{"compound": "ordered Mg0.5Cd0.5S", "space_group": "P-4m2", "system": "V_S^{0}, supercell of 32 atoms", "method": "PBEsol+D3(BJ)", "calculated max. energy gap near EF [eV]": 2.035, "calculated highest occupied to lowest unoccupied eigenvalue gap [eV]": 2.035}
{"compound": "RbEuS2O8", "space_group": "C2/c", "system": "V_S^{0}, supercell of 48 atoms", "method": "HSE06 hybrid DFT", "calculated max. energy gap near EF [eV]": 2.945, "calculated highest occupied to lowest unoccupied eigenvalue gap [eV]": 0.399, "net spin magnetisation per cell [μ_B]": 24, "maximum site-projected spin moment [μ_B]": 6.022}